{"formula": "bare CoSi2(111), ending in a Si-Co-Si trilayer", "case": "surface Co atom (bonded to 7 Si, and to Ta of the adsorbate; 0.3 Å below the adsorbate-free surface's top heavy atom) beside intact adsorbed TaCl5, coverage 0.91 per nm²", "xc": "RPBE ΔSCF on r2SCAN+rVV10 geometries", "remark": "its lab check passed, but had no case like this; at best metastable, as a reacted form is lower", "Co 2p3/2 binding energy shift relative to the substrate peak [eV]": 0.17}
{"formula": "pristine Co(0001)", "case": "surface Co atom (bonded to 9 Co, and to Cl of the adsorbate; 0.1 Å above the adsorbate-free surface's top heavy atom; one of 6 alike) beside reacted AlCl3 (split into AlCl (on Co) and 2 × Cl (on Co)), surface concentration Γ = 1.19 nm⁻²", "xc": "r2SCAN ΔSCF on r2SCAN+rVV10 geometries", "remark": "its lab check passed, but had no case like this; other products may be lower; about the mean of a spin-split line", "Co 2p3/2 binding energy shift relative to the substrate peak [eV]": -0.09, "initial-state contribution to the Co 2p3/2 core-level shift relative to the substrate peak [eV]": -0.12, "core-hole screening contribution to the Co 2p3/2 BE shift relative to the substrate signal [eV]": 0.03}